Computed values

Task: estimate the HSE06 result for a cobalt dopant on a molybdenum site (CoMo) in 2H-molybdenum diselenide (remark: this method missed its lab check).
Answer: lowest value of q among the stable charge states -2 e

Q: What does HSE06 give for a palladium dopant on a titanium site (PdTi) in PZT 50/50 (Pb2ZrTiO6) [R3m] (remark: a further charge may be stable)?
A: The lowest value of q among the stable charge states is -4 e.